CoWOF6 (Cm) by PBE => maximum atomic magnetic moment μ_max 2.51 μ_B, magnetization 0.00 T, ferromagnetic stabilization energy relative to the lowest competing magnetic order -28 meV per magnetic atom
CrIr3 (Pm-3m), no spin by PBE => bulk modulus K 332 GPa
ScInTeSe (No. 160) by r2SCAN+rVV10 => magnetization M 0.00 μB per atom
Cs2LiAuI6 (I4/mmm) by r2SCAN+rVV10 => mean atomic volume 40.6 Å^3/atom
TbHCl2 (No. 194) by rev-vdW-DF2 (remark: 4f moments left out) => net magnetic moment per unit area of a freestanding monolayer 0 μB per nm²
Lu3Hf3TaO13 (R3) by r2SCANh => ΔHf -3.77 eV per atom
cubic potassium metatantalate by r²SCAN => magnetization M 0.00 μB per atom
LuVF6 (No. 74) by r2SCAN+U => ΔHf -3.74 eV per atom
K4RuO4 (No. 87) by r²SCAN => ΔHf -1.42 eV per atom
YZrO2N (P63cm) by r²SCAN => calculated density 5.39 g cm⁻³, E_compound − E_competing phases -21 meV per atom, energy of cohesion 7.22 eV per atom
Cs2HgGeTe4 (No. 121) by HSEsol => mean atomic volume 37.4 Å^3/atom
LiMoON (P63mc) by PBE => calculated density 5.87 g cm⁻³, E_compound − E_competing phases -89 meV per atom, energy of cohesion 5.45 eV per atom
AgPaF6 (No. 84) by r²SCAN => mean atomic volume 14.9 Å^3/atom
MgMnCl4 (Fdd2) by PBE, unrelaxed => mean altermagnetic band splitting calculated with PBE 0.092 eV, max. AM spin splitting (DFT-PBE) 0.42 eV, max. site magmom (PBE) 4.34 μ_B
CaFe3O6 (R3) by r2SCAN+U => mean atomic volume 10.6 Å^3/atom
KLaTi2O6 (P4/mmm) by r2SCAN+U => calculated density 5.13 g cm⁻³, E_compound − E_competing phases -23 meV per atom